1. Bi3SbS4Te2 in Pm: r2SCAN+D3(BJ) (remark: doubtful: the cell and its end members may not have kept one structure) mixing energy relative to Bi₂S₂Te and Sb₂S₂Te in the R3̄m structure -1.619 meV per atom
2. BiSb₃S₄Te₂ in No. 6: HSE06+D3(BJ) (remark: doubtful: the cell and its end members may not have kept one structure) mixing energy relative to Bi₂S₂Te and Sb₂S₂Te in the R3̄m structure -8.204 meV per atom